| formula | symmetry | case | functional | result |
|---|---|---|---|---|
| β-SiC | - | +2% uniaxial strain along [001] | Tersoff (force field) | energy relative to the unstrained structure 4.824 meV per atom; longitudinal stress in uniaxial tension (+) or compression (−) 7.688 GPa |
| As2 Pb1 Sn1 | R3m, No. 160 | +1.6% biaxial strain in the (0001) plane | PBE+D3(BJ) | mean atomic volume 34 A^3/atom |
| Cr2 Fe2 Ge2 Lu1 | Pnnm, No. 58 | - | GGA-PBE | calculated band gap on the k-point mesh, which may exceed the true gap (0 if below 0.1 eV) 0.00 eV |
| B3 C3 Ce1 | R3m, No. 160 | - | r²SCAN | calculated band-gap energy 0.0 eV |
| Al1 Ga5 N5 P1 | P3m1, No. 156 | +3% biaxial strain in the (0001) plane | PET-OMAD-S (machine-learned potential) | energy relative to the unstrained structure 21.51 meV per atom; mean in-plane stress (negative in compression) 8.736 GPa |
| Bi1 Co1 O5 V1 | P-1, No. 2 | - | PBE+U | max. atomic spin moment m_s 2.720 μB |
| Al1 Ga1 O3 | Cm, No. 8 | -3% biaxial strain in the (001) plane | SevenNet-0+D3(BJ) (machine-learned potential) | energy relative to the unstrained structure 17.85 meV per atom; mean in-plane stress (negative in compression) -9.162 GPa |
| Bi2Sb2SeTe5 | R3m | -1.5% biaxial strain in the (0001) plane | PBE+D3(BJ) | mean atomic volume 31 A^3/atom |